First-principles data

crystal	space group	case	theory	remark	result
Si-I	-	sodium at an interstitial site (Na_i), defects of charge +1 at 1×10²⁰ cm⁻³, 300 K, single-mode relaxation time approximation, no scattering by free electrons or holes	PBEsol (partly with r2SCAN force constants) + T-matrix and Boltzmann transport	the same calculation in r2SCAN missed its lab check on dopants that give free carriers	phonon frequency (below which 50% of the heat is carried) 1.7 THz; phonon mean free path (below which 50% of the heat is carried) 1200 nm
alpha-Al2O3	R-3c	interstitial Li, charge +1, no free-carrier scattering, 1e20 defects/cm³, 300 K, relaxation-time approximation	PBEsol (partly with r2SCAN force constants) + T-matrix and Boltzmann transport	the same calculation in r2SCAN missed its lab check on dopants that give free carriers; the defect's scattering is probably a little low	phonon frequency (below which 50% of the heat is carried) 4.6 THz; phonon mean free path (below which 50% of the heat is carried) 54 nm
zinc blende SiC	-	sodium at an interstitial site (Na_i), defects of charge +1 at 1×10²⁰ cm⁻³, 300 K, single-mode relaxation time approximation, no scattering by free electrons or holes	PBEsol (partly with r2SCAN force constants) + T-matrix and Boltzmann transport	the same calculation in r2SCAN missed its lab check on dopants that give free carriers; the defect's scattering is probably a little low; may not be converged in the phonon mesh	phonon frequency (below which 50% of the heat is carried) 3.3 THz; phonon mean free path (below which 50% of the heat is carried) 980 nm
wurtzite AlN	P63mc	Re on Al's site, neutral, 1e20 defects/cm³, 300 K, relaxation-time approximation	PBEsol (partly with r2SCAN force constants) + T-matrix and Boltzmann transport	the same calculation in r2SCAN missed its lab check	phonon frequency (below which 50% of the heat is carried) 6.9 THz; phonon mean free path (below which 50% of the heat is carried) 38 nm
beta-Si3N4	-	niobium replacing silicon (Nb_Si), defects of charge +1 at 1×10²⁰ cm⁻³, 300 K, single-mode relaxation time approximation, no scattering by free electrons or holes	HSE06 (partly with r2SCAN force constants) + T-matrix and Boltzmann transport	the same calculation in r2SCAN missed its lab check on dopants that give free carriers; the defect's scattering is probably a little low; may not be converged in the phonon mesh; this method makes the pure crystal's conductivity far too high	phonon frequency (below which 50% of the heat is carried) 2.8 THz; phonon mean free path (below which 50% of the heat is carried) 210 nm
zinc blende GaAs	No. 216	phosphorus replacing arsenic (P_As), 1e20 neutral defects per cm³ at 300 K, in the relaxation time approximation	PBEsol (partly with r2SCAN force constants) + T-matrix and Boltzmann transport	the same calculation in r2SCAN missed its lab check	phonon frequency (below which 50% of the heat is carried) 1.5 THz; phonon mean free path (below which 50% of the heat is carried) 240 nm
monoclinic Ga2O3	-	tin replacing gallium (Sn_Ga), BTE-RTA at 300 K, defect density 1e20 cm⁻³, oct. Ga site, defect charge +1, no ph-e scattering	PBEsol (partly with r2SCAN force constants) + T-matrix and Boltzmann transport	the same calculation in r2SCAN missed its lab check on dopants that give free carriers; the defect's scattering is probably a little low	phonon frequency (below which 50% of the heat is carried) 2.1 THz; phonon mean free path (below which 50% of the heat is carried) 73 nm
rock salt MgO	-	nitrogen replacing oxygen (N_O), 1 × 10²⁰ cm⁻³ neutral defects, each with 1 unpaired spin, at 300 K within the RTA	r2SCAN + T-matrix and Boltzmann transport	this method missed its lab check; leaves out scattering by the defect's spin or reorientation; the change in the bonds probably reaches beyond the atoms calculated	phonon frequency (below which 50% of the heat is carried) 6.3 THz; phonon mean free path (below which 50% of the heat is carried) 27 nm
ZnInGaO4	R3m	Al on Ga's site, ordered model, neutral, 1e20 defects/cm³, 300 K, relaxation-time approximation	PBEsol (partly with r2SCAN force constants) + T-matrix and Boltzmann transport	the same calculation in r2SCAN missed its lab check; the real, disordered material conducts heat much less well	phonon frequency (below which 50% of the heat is carried) 1.7 THz; phonon mean free path (below which 50% of the heat is carried) 180 nm
zinc-blende AlP	F-43m	Sb on Al's site, neutral, 1e20 defects/cm³, 300 K, relaxation-time approximation	HSE06 (partly with r2SCAN force constants) + T-matrix and Boltzmann transport	the same calculation in r2SCAN missed its lab check; from a small supercell, whose images affect the defect strongly; rough, as an atom is too loosely held to be harmonic; the force constants are rough	phonon frequency (below which 50% of the heat is carried) 4.4 THz; phonon mean free path (below which 50% of the heat is carried) 33 nm
zinc blende InP	-	silicon replacing phosphorus (Si_P), defects of charge -1 at 1×10²⁰ cm⁻³, 300 K, single-mode relaxation time approximation, no scattering by free electrons or holes	PBEsol (partly with r2SCAN force constants) + T-matrix and Boltzmann transport	the same calculation in r2SCAN missed its lab check on dopants that give free carriers; the defect's scattering is probably a little low; the change in the bonds probably reaches beyond the atoms calculated	phonon frequency (below which 50% of the heat is carried) 1.3 THz; phonon mean free path (below which 50% of the heat is carried) 510 nm
diamond (C)	-	substitutional scandium (Sc_C), defects of charge -1 at 1×10²⁰ cm⁻³, 300 K, single-mode relaxation time approximation, no scattering by free electrons or holes	HSE06 (partly with r2SCAN force constants) + T-matrix and Boltzmann transport	the same calculation in r2SCAN missed its lab check on dopants that give free carriers; may not be converged in the phonon mesh; from a small supercell, whose images affect the defect strongly	phonon frequency (below which 50% of the heat is carried) 9.5 THz; phonon mean free path (below which 50% of the heat is carried) 210 nm
tetragonal GeO2	-	RTA solution of the Boltzmann transport equation at 300 K	PBEsol (partly with r2SCAN force constants) + Boltzmann transport (3- and 4-phonon and isotope scattering)	-	phonon frequency (below which 10% of the heat is carried) 1.1 THz; phonon frequency (below which 50% of the heat is carried) 4.0 THz; phonon frequency (below which 90% of the heat is carried) 9.1 THz
zinc blende InAs	No. 216	fluorine replacing arsenic (F_As), neutral, off-site F, vacancy–interstitial-like, defect concentration 1×10²⁰ cm⁻³, 300 K, RTA	HSE06 (partly with r2SCAN force constants) + T-matrix and Boltzmann transport	the same calculation in r2SCAN missed its lab check; rough, as a distortion around the defect is nearly unstable	phonon frequency (below which 50% of the heat is carried) 0.75 THz; phonon mean free path (below which 50% of the heat is carried) 380 nm
BN	F-43m	As on B's site, charge +2, no free-carrier scattering, 1e20 defects/cm³, 300 K, relaxation-time approximation	HSE06 (partly with r2SCAN force constants) + T-matrix and Boltzmann transport	the same calculation in r2SCAN missed its lab check on dopants that give free carriers; the defect's scattering is probably a little low; from a small supercell, whose images affect the defect strongly	phonon frequency (below which 50% of the heat is carried) 11 THz; phonon mean free path (below which 50% of the heat is carried) 110 nm
zinc blende AlAs	No. 216	hydrogen at an interstitial site (H_i), defects of charge -1 at 1×10²⁰ cm⁻³, 300 K, single-mode relaxation time approximation, no scattering by free electrons or holes	PBEsol (partly with r2SCAN force constants) + T-matrix and Boltzmann transport	the same calculation in r2SCAN missed its lab check on dopants that give free carriers; the defect's scattering is probably a little low	phonon frequency (below which 50% of the heat is carried) 1.5 THz; phonon mean free path (below which 50% of the heat is carried) 290 nm
alpha-Ge	-	substitutional calcium (Ca_Ge), BTE-RTA, T = 300 K, n_def = 1 × 10^20 cm^-3, charge q = -2, Ca relaxed into a vacancy–Ca_i-like complex, phonon–electron scattering omitted	PBEsol (partly with r2SCAN force constants) + T-matrix and Boltzmann transport	the same calculation in r2SCAN missed its lab check on dopants that give free carriers; from a small supercell, whose images affect the defect strongly; the host's gap nearly or wholly closes in this functional; rough, as an atom is too loosely held to be harmonic; sensitive to a small gap between the defect's levels	phonon frequency (below which 50% of the heat is carried) 0.72 THz; phonon mean free path (below which 50% of the heat is carried) 970 nm
wurtzite BeO	P63mc	Ge on Be's site, charge +2, no free-carrier scattering, 1e20 defects/cm³, 300 K, relaxation-time approximation	PBEsol (partly with r2SCAN force constants) + T-matrix and Boltzmann transport	the same calculation in r2SCAN missed its lab check on dopants that give free carriers; the defect's scattering is probably a little low	phonon frequency (below which 50% of the heat is carried) 9.7 THz; phonon mean free path (below which 50% of the heat is carried) 41 nm
zinc blende GaP	-	magnesium at an interstitial site (Mg_i), defects of charge +2 at 1×10²⁰ cm⁻³, 300 K, single-mode relaxation time approximation, no scattering by free electrons or holes	HSE06 (partly with r2SCAN force constants) + T-matrix and Boltzmann transport	the same calculation in r2SCAN missed its lab check on dopants that give free carriers; the defect's scattering is probably a little low	phonon frequency (below which 50% of the heat is carried) 1.8 THz; phonon mean free path (below which 50% of the heat is carried) 760 nm
c-In2O3	-	fluorine at an interstitial site (F_i), defects of charge -1 at 1×10²⁰ cm⁻³, 300 K, single-mode relaxation time approximation, no scattering by free electrons or holes	r2SCAN + T-matrix and Boltzmann transport	this method missed its lab check on dopants that give free carriers; the defect's scattering is probably a little low	phonon frequency (below which 50% of the heat is carried) 1.5 THz; phonon mean free path (below which 50% of the heat is carried) 120 nm
zincite (ZnO)	-	hydrogen replacing oxygen (H_O), defects of charge +1 at 1×10²⁰ cm⁻³, 300 K, single-mode relaxation time approximation, no scattering by free electrons or holes	r2SCAN + T-matrix and Boltzmann transport	this method missed its lab check on dopants that give free carriers; the defect's scattering is probably a little low; rough, as an atom is too loosely held to be harmonic	phonon frequency (below which 50% of the heat is carried) 2.5 THz; phonon mean free path (below which 50% of the heat is carried) 32 nm
zinc blende Ge0.5Si0.5	-	nitrogen at an interstitial site (N_i), single-mode RTA at T = 300 K, ordered approximant, net defect charge -1 e, 1×10²⁶ defects/m³, e-ph scattering omitted	PBEsol (partly with r2SCAN force constants) + T-matrix and Boltzmann transport	the same calculation in r2SCAN missed its lab check on dopants that give free carriers; from a small supercell, whose images affect the defect strongly; the real, disordered material conducts heat much less well	phonon frequency (below which 50% of the heat is carried) 1.2 THz; phonon mean free path (below which 50% of the heat is carried) 870 nm
zinc blende GaSb	-	magnesium replacing gallium (Mg_Ga), defects of charge -1 at 1×10²⁰ cm⁻³, 300 K, single-mode relaxation time approximation, no scattering by free electrons or holes	r2SCAN + T-matrix and Boltzmann transport	this method missed its lab check on dopants that give free carriers; the defect's scattering is probably a little low	phonon frequency (below which 50% of the heat is carried) 1.1 THz; phonon mean free path (below which 50% of the heat is carried) 410 nm
monoclinic ZrO2	No. 14	hydrogen at an interstitial site (H_i), defects of charge +1 at 1×10²⁰ cm⁻³, 300 K, single-mode relaxation time approximation, no scattering by free electrons or holes	r2SCAN + T-matrix and Boltzmann transport	this method missed its lab check on dopants that give free carriers; the defect's scattering is probably a little low; the host's anharmonic force constants fit less well than usual	phonon frequency (below which 50% of the heat is carried) 2.8 THz; phonon mean free path (below which 50% of the heat is carried) 27 nm